DFT results

| compound | space group | system | theory | energy difference ΔE with respect to the unstrained lattice [meV per atom] | mean in-plane stress σ∥ (positive = tensile) [GPa] |
|---|---|---|---|---|---|
| CdAl2HfO6 | P-3m1 | +3% biaxial strain in the (0001) plane, other dimensions held | PBEsol | 21.26 | 9.343 |
| monoclinic palladium diantimonide | C2/c, No. 15 | -3.6% (001) biaxial strain | PBE | 21.81 | -3.669 |